With r²SCAN+rVV10 with HSE06 band edges, we obtain for Ga-site Si in BiIn₂GaS₆ (P2₁/m) (defect formation energy minimized over growth conditions) (remark: further charges may be stable) a formation energy ΔEf with the Fermi level at the center of the bandgap of 0.01 eV.

With r²SCAN with HSE06 band edges, we obtain for interstitial O in BaTi₅O₁₁ (P2₁/c) (defect formation energy minimized over growth conditions) (remark: further charges may be stable) a formation energy at the VBM for charge state +4 of -2.50 eV, a formation energy at the VBM for charge state +3 of -1.66 eV, a formation energy at the VBM for charge state +2 of -0.32 eV, a formation energy at the VBM for charge state +1 of 1.00 eV, a formation energy at the VBM for charge state 0 of 2.29 eV and a formation energy at the VBM for charge state -1 of 5.31 eV.

Calculations on As-site Si in AuAsO₄ (C2/c) (in equilibrium with the host's decomposition products) with r²SCAN with HSE06 band edges yield a formation energy at the VBM for charge state +1 of 2.51 eV, a formation energy at the VBM for charge state 0 of 2.28 eV and a formation energy at the VBM for charge state -1 of 3.86 eV.

With HSE06, we obtain for Si-site Al in BaSi₄O₉ (P321) (Wyckoff site 1a, x = 0, y = 0, z = 0) (remark: further charges may be stable) a (+/−) CTL above the VBM of 0.87 eV and a (+/−) CTL below the CBM of 5.59 eV.

With r²SCAN+rVV10 with HSE06 band edges, we obtain for Sr-site La in Sr₂MgBiSb (Cmc2₁) (Wyckoff position 4a at (0, 0.03, 0), chemical potentials most favourable to the defect) a formation energy at the VBM for charge state +1 of -0.40 eV and a formation energy at the VBM for charge state 0 of 0.76 eV.

Calculations on N on O's site next to a vacancy of O in monoclinic HfO2 (P21/c) with HSE06 yield a (4+/3+) CTL above the VBM of 1.23 eV, a (4+/3+) CTL below the CBM of 4.46 eV, a (3+/+) CTL above the VBM of 1.28 eV, a (3+/+) CTL below the CBM of 4.41 eV, a (+/0) CTL above the VBM of 4.04 eV and a donor ionization energy (+/0) of 1.65 eV.

With PBE0, we obtain for C on N's site next to a vacancy of B in BN (F-43m) (remark: C_N–v_B(+1) can rearrange into a lower defect; C_N–v_B can rearrange into a lower defect) a binding energy (positive if bound) for (C_N–V_B) (q = +1) from C_N (q = +1) + V_B (q = 0) of 1.99 eV.

With HSE06, we obtain for the (11-20) surface of Zn4TeSe3 (R3m) (ending in Zn4TeSe3 over Zn4TeSe3, from the bulk band edges) an ionization potential (IP) of 5.46 eV.

With HSE06, we obtain for the (101) surface of VO(AsO4) (Pnma) (ending in O over V, from the bulk band edges) an ionization potential (IP) of 9.38 eV.

Calculations on a (001) slab of C₁₆H₆O₈Zn₂ (C2/c) (terminated by 2 H over Zn) with r²SCAN+rVV10 yield a surface energy γ of 0.25 J m-2.

Calculations on a S-on-Zn antisite defect in Y₂ZnS₄ (Pnma) with r²SCAN with HSE06 band edges yield a (2+/+) CTL above the VBM of 0.75 eV, a (2+/+) CTL below the CBM of 2.63 eV, a (+/0) CTL above the VBM of 0.98 eV, a donor ionization energy (+/0) of 2.41 eV, an acceptor ionization energy (0/−) of 1.30 eV and a (0/−) CTL below the CBM of 2.09 eV.

With HSE06, we obtain for the (010) surface of CaP4O11 (P21/c) (ending in O over O, O, O, P and P, from the bulk band edges) an electron affinity of 2.57 eV.

Calculations on a (001) slab of CrRu₆Al₅ (Cmmm) (terminated by 3 Ru over CrAl₂ and, on the other side, terminated by 3 Al over 3 Ru) with r2SCAN yield a surface energy γ̄ (mean of top and bottom surfaces) of 2.83 J m-2 and an average isotropic surface stress (positive = tensile) of 0.7 N/m.

Calculations on interstitial Cl in UO₂Cl₂ (Pnma) (in equilibrium with the host's decomposition products) with r²SCAN with HSE06 band edges (remark: further charges may be stable) yield a formation energy ΔEf with the Fermi level at the center of the bandgap of 2.00 eV.

With r²SCAN+rVV10, we obtain for a (101̄1) slab of trigonal Te (P3₁21) (terminated by Te over Te and Te) a surface energy γ of 0.47 J m-2.

Calculations on Mg-site Li in Mg₃WO₆ (R3̄) (defect formation energy minimized over growth conditions) with r²SCAN with HSE06 band edges yield a formation energy ΔEf with the Fermi level at the center of the bandgap of 0.53 eV.